1. LuMgAu2 (Fm-3m): r2SCAN mean Bader basin volume (Lu) 14.0 Å³, mean Bader basin volume (Mg) 6.2 Å³, mean Bader basin volume (Au) 29.1 Å³